First-principles data

According to r2SCAN, Ca2AgF6 (space group P-1) has an effective density of states in the valence band at room temperature of 1.4e+20 cm^-3, a spacing between the uppermost valence band and the next one of like spin of 0.35 eV and an energy separation between the spin-up and spin-down valence-band maxima of 0.06 eV.
At the HSE06 level, Ra2SbI (space group R-3m, No. 166) shows a computed Eg^dir of 1.68 eV, a computed Eg^SOC of 1.49 eV and a computed direct gap Eg,dir with spin-orbit coupling included of 1.54 eV.
According to r2SCAN, Zn11AgHf (space group C2/m, No. 12) has a formation energy from the elements of -0.09 eV/atom.
According to r2SCAN, Cs2Cu2Si8O19 (space group P21/m) has a first-neighbor distance r(Si–O) of 1.58 angstrom, a first-neighbor distance r(Cu–O) of 1.89 angstrom and a first-neighbor distance r(Cs–O) of 3.12 angstrom.
According to r2SCAN, Sr2LaTaN4 (space group Pmn21) has a formation energy from the elements of -1.38 eV/atom.
According to r²SCAN with spin–orbit coupling, C12H32CuLi2O18 (space group P1, No. 1) has an orbital magnetic moment of copper with spins along [1 0.99 −0.82] of 0.023 μB and an orbital magnetic moment of copper with spins along [−0.89 1 0.13] of 0.025 μB.
According to r2SCAN, Al7Pd4La3 (space group C2/m, No. 12) has a K0 of 94 GPa.
According to r2SCAN, the 119Sn Mössbauer spectrum of Y3RhIn3Sn2 (space group P-62m) has a δ(Sn) relative to CaSnO3 or SnO2 of 1.78 mm/s, a Sn quadrupole splitting of 1.24 mm/s, an EFG tensor eigenvalue Vzz for Sn of -15.0 ×10²¹ V/m² and an EFG asymmetry parameter η at the Sn site of 0.00.
According to r²SCAN+U, WVAlO6 (space group P-31c, No. 163) has an average Bader volume per Al atom of 3.1 Å³, an average Bader volume per V atom of 8.2 Å³, an average Bader volume per W atom of 8.4 Å³ and an average Bader volume per O atom of 11.9 Å³.
At the r2SCAN level, Sr2MnPd3As4 (space group P-4m2) shows a mean Bader effective charge QB of Sr of 1.43 e, a mean Bader effective charge QB of Mn of 0.80 e, a mean Bader effective charge QB of Pd of -0.45 e and a mean Bader effective charge QB of As of -0.57 e.
According to r²SCAN+U, Mn2MgCuBa2F14 (space group P-1, No. 2) has an elastic modulus c11 of 89.6 GPa, an elastic modulus c12 of 46.0 GPa, an elastic modulus c13 of 37.0 GPa, an elastic modulus c22 of 79.0 GPa, an elastic modulus c23 of 32.3 GPa and an elastic modulus c33 of 123 GPa.
At the r²SCAN+rVV10 level, C12H15Br3 (space group P-1, No. 2) shows a me* of 3.00 m0.
According to r2SCAN, Gd3InO6 (space group R-3) has a me* of 0.51 m0.
According to r2SCAN, Ca8Ir2Pd (space group Cm) has a Fermi-level DOS including spin-orbit effects of 0.62 per eV per atom.
According to r2SCAN, TmPdIn (space group P-62m) has an ε2^inter(3 eV) of 11 and an ε2^inter(5 eV) of 6.7.
At the r2SCAN level, Zn3Fe (space group P4/mmm, No. 123) shows a saturation magnetic polarisation Js of 0.58 T and a DOS spin polarization at EF of -26 %.
At the r2SCAN level, Sc5Ir4Si10 (space group P4/mbm) shows a 3d orbital population per Sc atom (occupied states) of 1.9, an occupied Sc 3d band centre relative to EF of -2.44 eV, a 5d orbital population per Ir atom (occupied states) of 8.1, an occupied Ir 5d band centre relative to EF of -3.94 eV, a 3p orbital population per Si atom (occupied states) of 2.9 and an occupied Si 3p band centre relative to EF of -3.94 eV.
At the r2SCAN level, NpNi3Rb2S6 (space group Fmmm, No. 69) shows a mean Bader effective charge QB of Rb of 0.84 e, a mean Bader effective charge QB of Ni of 0.51 e, a mean Bader effective charge QB of Np of 1.96 e and a mean Bader effective charge QB of S of -0.86 e.
At the r2SCAN level, Ru2Zn6Ga (space group C2/m) shows an EFG tensor eigenvalue Vzz for Ru of -6.44 ×10²¹ V/m², an EFG asymmetry parameter η at the Ru site of 0.99, a Ru NQCC (absolute value) of 71.6 MHz, a Ru NQR frequency ν_NQR (highest line) of 19.0 MHz, an EFG tensor eigenvalue Vzz for Ga of 12.5 ×10²¹ V/m² and an EFG asymmetry parameter η at the Ga site of 0.19.
At the r²SCAN+rVV10 shifted to the HSE06 gap level, MnP2S8 (space group P-1, No. 2) shows a computed absorption onset relative to the band gap of 0.06 eV, a photon energy hν at the 10 per micron onset of direct absorption of 1.67 eV, a direct contribution to the absorption coefficient at 589 nm of 19 per μm and an ideal PCE at 0.5 μm absorber thickness (direct transitions only) of 29.2 %.
At the r2SCAN level, TiHf3Ba4O12 (space group Amm2, No. 38) shows an average Bader volume per Ba atom of 21.9 Å³, an average Bader volume per Hf atom of 9.7 Å³, an average Bader volume per Ti atom of 7.3 Å³ and an average Bader volume per O atom of 13.4 Å³.
At the r²SCAN+U shifted to the HSE06 gap level, La2MnO6 (space group C2/c) shows a refractive index at 589 nm in a direction 4° from the b axis of 2.30, a refractive index at 5° from [001] at a wavelength of 589 nm of 2.35 and a refractive index at 589 nm nearly normal to the bc plane of 2.53.
At the r2SCAN level, AlTiIr2 (space group P4/mmm, No. 123) (remark: metallic, and in good metals electrons carry most of the heat) shows a K/G of 2.10, a longitudinal wave speed cL of 5.49 km/s, a transverse sound velocity of 2.96 km/s, an average elastic wave velocity vm of 3.31 km/s, a Debye temperature θD of 407 K and a minimum lattice thermal conductivity of 1.1 W/m·K.
At the r2SCAN level, CuFeCrTe4 (space group P4122) shows a saturation magnetic polarisation Js of 0.28 T and a DOS spin polarization at EF of 43 %.